Calculations on W2Mg3N6 (I4/mmm, #139) with PET-MAD-S 1.6 (machine-learned potential) yield a lowest zone-center optical phonon frequency (negative if imaginary) of -154.5 1/cm. Calculations on GaIn3BSb5 (R3m, #160) with PET-OMat-S (machine-learned potential) yield a lowest zone-center optical phonon frequency (negative if imaginary) of 25.36 1/cm. Calculations on Ga2In4Sb3As3 (P-4m2, #115) with SG4 yield a lowest zone-center optical phonon frequency (negative if imaginary) of 28.26 1/cm. With MACE-MPA-0 (machine-learned potential), we obtain for SrSbS4 (P-1, #2) (remark: doubtful: it relaxed to a cell whose proportions differ from the given one's by over 8%) a lowest zone-center optical phonon frequency (negative if imaginary) of 43.81 1/cm. Calculations on NaBa2PtO6 (P4/mmm) with SevenNet-0 (machine-learned potential) yield a lowest zone-center optical phonon frequency (negative if imaginary) of -48.90 1/cm. With MACE-MPA-0 (machine-learned potential), we obtain for Ir2FeMo (P4/mmm, #123) a lowest zone-center optical phonon frequency (negative if imaginary) of 87.25 1/cm. Calculations on NiAl2 (Fm-3m) with GGA-PBEsol yield a lowest zone-center optical phonon frequency (negative if imaginary) of 278.6 1/cm. With PET-OMat-S (machine-learned potential), we obtain for PdNi6Co2In3 (P3m1) a lowest zone-center optical phonon frequency (negative if imaginary) of 41.29 1/cm. With PET-OMat-S (machine-learned potential), we obtain for ZnPt4Fe (P4/mmm, #123) a lowest zone-center optical phonon frequency (negative if imaginary) of 53.96 1/cm. With GGA-PBEsol, we obtain for AlCuAgHf (F-43m, #216) a lowest zone-center optical phonon frequency (negative if imaginary) of 123.7 1/cm. Calculations on C3S8 (P-1, #2) (at 3 GPa) with MACE-MPA-0+D3(BJ) (machine-learned potential) yield a lowest zone-center optical phonon frequency (negative if imaginary) of 47.97 1/cm. With LDA, we obtain for CuMnSc2C (P4/mmm, #123) (remark: not the ground state; doubtful) a lowest zone-center optical phonon frequency (negative if imaginary) of 96.79 1/cm. With MACE-MPA-0 (machine-learned potential), we obtain for Lu2Pb2O5 (P4/mmm, #123) a lowest zone-center optical phonon frequency (negative if imaginary) of -119.8 1/cm. Calculations on fluorite-type nickel disilicide (biaxially strained by -0.75% in the (001) plane) with SevenNet-l3i5 (machine-learned potential) yield a lowest zone-center optical phonon frequency (negative if imaginary) of 261.7 1/cm. With PET-OMat-S (machine-learned potential), we obtain for InMn2Ge (P4/mmm, #123) a lowest zone-center optical phonon frequency (negative if imaginary) of 83.21 1/cm. Calculations on TiZr4YGe4 (P4/m, #83) with SevenNet-l3i5 (machine-learned potential) yield a lowest zone-center optical phonon frequency (negative if imaginary) of 89.16 1/cm.